hexagonal NbSi2 (P6_222, No. 180), V in solid solution, rich limits set by the pure elements or spontaneous vacancies, ignoring other compounds by PBEsol on r2SCAN geometries (remark: the same calculation in r2SCAN missed its lab check; this route is in doubt) => equilibrium activation energy of diffusion by Nb vacancies, from its most stable site (Nb-rich) 8.71 eV, equilibrium activation energy of diffusion by Nb vacancies, from its most stable site (Si-rich) 6.73 eV
hexagonal NbN (P-6m2, No. 187), Rh in solid solution, rich limits set by the pure elements or spontaneous vacancies, ignoring other compounds by RPBE on r2SCAN geometries (remark: the same calculation in r2SCAN missed its lab check) => equilibrium activation energy of diffusion by Nb vacancies, from its most stable site (Nb-rich) 5.00 eV, equilibrium activation energy of diffusion by Nb vacancies, from its most stable site (N-rich) 3.09 eV
tetragonal Nb4N3 (I4/mmm, No. 139), Bi in solid solution, rich limits set by the pure elements or spontaneous vacancies, ignoring other compounds by RPBE on r2SCAN geometries (remark: the same calculation in r2SCAN missed its lab check; this route is in doubt) => equilibrium activation energy of diffusion by Nb vacancies, from its most stable site (Nb-rich) 4.31 eV, equilibrium activation energy of diffusion by Nb vacancies, from its most stable site (N-rich) 2.94 eV
Nb2N (P-31m), dissolved Ge, rich limits set by the pure elements or spontaneous vacancies, ignoring other compounds by RPBE on r2SCAN geometries (remark: the same calculation in r2SCAN missed its lab check) => equilibrium activation energy of diffusion by Nb vacancies, from its most stable site (Nb-rich) 5.41 eV, equilibrium activation energy of diffusion by Nb vacancies, from its most stable site (N-rich) 3.81 eV